At the HISS level, the (001) surface of SrGa2Al (space group Pnma) (11.4 Å film) (remark: doubtful: it includes the strain energy of another functional's geometry) shows a surface energy σ of 0.9 J/m^2.

According to LDA, the (11-20) surface of TiMo<sub>3</sub>Ga<sub>2</sub>C<sub>2</sub> (space group P3m1) (6.1 Å film) (remark: doubtful: it includes the strain energy of another functional's geometry) has a surface energy σ of 2.9 J/m^2.

At the HSE06 level, the (010) surface of K2N2F (space group C2/m) (3.8 Å film) (remark: doubtful: it includes the strain energy of another functional's geometry) shows a surface energy σ of 0.2 J/m^2.

According to r2SCAN+rVV10, the (010) surface of La<sub>2</sub>AgSi (space group P2<sub>1</sub>/m) (8.8 Å film) has a surface energy σ of 1.1 J/m^2.

At the HSE06 level, the (11-20) surface of BaMgAuAg (space group R3m) (4.7 Å film) (remark: doubtful: it includes the strain energy of another functional's geometry) shows a surface energy σ of 0.6 J/m^2.

According to r2SCAN+D4, the (001) surface of LiCdBO3 (space group P-1) (5.5 Å film) has a surface energy σ of 0.5 J/m^2.

According to r2SCAN, the (10-10) surface of Y4Zn3Al (space group R-3m) (4.3 Å film) has a surface energy σ of 1.3 J/m^2.

At the Stillinger-Weber (force field) level, the (100) surface of Cd<sub>6</sub>S<sub>5</sub>Te (space group C2) (18.9 Å film) shows a surface energy σ of 0.9 J/m^2.

According to optB86b-vdW, the (110) surface of TiW<sub>2</sub>Mn (space group F-43m) (6.5 Å film) (remark: doubtful: it includes the strain energy of another functional's geometry) has a surface energy σ of 3.3 J/m^2.

At the r2SCAN+rVV10 level, the (100) surface of NbFeNiGa (space group I-4m2) (3.8 Å film) shows a surface energy σ of 2.5 J/m^2.

At the PBEsol level, the (010) surface of Hf<sub>2</sub>TiMoSi<sub>2</sub> (space group P2<sub>1</sub>/m) (10.5 Å film) shows a surface energy σ of 2.6 J/m^2.

At the BEEF-vdW level, the (101) surface of Ba<sub>3</sub>Ni<sub>2</sub>O<sub>6</sub> (space group I4/mmm) (3.8 Å film) (remark: doubtful: it includes the strain energy of another functional's geometry) shows a surface energy σ of 0.6 J/m^2.

At the MACE-MPA-0 (machine-learned potential) level, the (10-10) surface of Y<sub>3</sub>PtIn<sub>3</sub>Sn<sub>2</sub> (space group P-62m) (13.0 Å film) shows a surface energy σ of 0.8 J/m^2.

According to SevenNet-l3i5 (machine-learned potential), the (110) surface of CrCoB (space group Fmmm) (3.5 Å film) has a surface energy σ of 2.8 J/m^2.

At the HSE06 level, the (100) surface of ordered In<sub>0.6</sub>Al<sub>0.4</sub>Sb (space group I-4m2) (4.5 Å film) shows a surface energy σ of 0.4 J/m^2.

According to PET-OMat-S (machine-learned potential), the (10-10) surface of Zr<sub>3</sub>PtPd<sub>2</sub>Al<sub>3</sub> (space group P-62m) (6.0 Å film) has a surface energy σ of 1.7 J/m^2.

According to vdW-DF-cx, the (11-20) surface of BaPdNiGa (space group R3m) (6.4 Å film) (remark: doubtful: it includes the strain energy of another functional's geometry) has a surface energy σ of 1.1 J/m^2.

At the HISS level, the (100) surface of Fe4CoPt3 (space group I4/mmm) (3.8 Å film) (remark: doubtful: it includes the strain energy of another functional's geometry) shows a surface energy σ of 1.7 J/m^2.

According to r2SCAN+SOC, the (100) surface of CaRh<sub>2</sub>Ge<sub>2</sub> (space group P4/nmm) (8.4 Å film) (remark: doubtful: it includes the strain energy of another functional's geometry) has a surface energy σ of 1.2 J/m^2.

At the MEAM (force field) level, the (11-20) surface of Pd<sub>3</sub>Ni<sub>4</sub> (space group R3m) (5.2 Å film) shows a surface energy σ of 1.7 J/m^2.

At the BEEF-vdW level, the (001) surface of MgScGa (space group Pnma) (4.1 Å film) (remark: doubtful: it includes the strain energy of another functional's geometry) shows a surface energy σ of 1.2 J/m^2.

At the PET-OMAD-S+D3(BJ) (machine-learned potential) level, the (11-20) surface of CdS (space group R3m) (6.2 Å film) shows a surface energy σ of 0.6 J/m^2.

At the HSE06 level, the (100) surface of ordered CdS<sub>0.4</sub>Te<sub>0.6</sub> (space group Imm2) (4.4 Å film) shows a surface energy σ of 0.2 J/m^2.

According to r2SCAN, the (100) surface of W<sub>2</sub>Al<sub>5</sub> (space group P4/mbm) (18.2 Å film) has a surface energy σ of 2.2 J/m^2.

According to PBEsol, the (11-20) surface of BaSrPdAl (space group R3m) (11.0 Å film) has a surface energy σ of 0.6 J/m^2.

According to PBEsol, the (100) surface of ScNbSi (space group P4/nmm) (9.6 Å film) has a surface energy σ of 2.2 J/m^2.

At the PET-MAD-S 1.6+D3(BJ) (machine-learned potential) level, the (100) surface of Rb<sub>5</sub>Au<sub>3</sub>O<sub>2</sub> (space group Pbam) (14.6 Å film) shows a surface energy σ of 0.4 J/m^2.

According to PET-MAD-S 1.6 (machine-learned potential), the (0001) surface of TiW<sub>3</sub> (space group R-3m) (4.6 Å film) has a surface energy σ of 3.7 J/m^2.

According to MACE-MPA-0 (machine-learned potential), the (110) surface of Sc<sub>3</sub>Te<sub>4</sub> (space group C2/m) (7.8 Å film) has a surface energy σ of 0.5 J/m^2.

According to PBEsol, the (001) surface of MgZn<sub>2</sub> (space group C2/c) (7.2 Å film) has a surface energy σ of 0.6 J/m^2.

At the r2SCAN level, the (11-20) surface of Al<sub>3</sub>B<sub>2</sub>As<sub>5</sub> (space group R3m) (7.5 Å film) shows a surface energy σ of 0.6 J/m^2.

According to HSE06, the (100) surface of Ba<sub>2</sub>SrFeO<sub>6</sub> (space group I4/m) (11.8 Å film) (remark: doubtful: it includes the strain energy of another functional's geometry) has a surface energy σ of 0.8 J/m^2.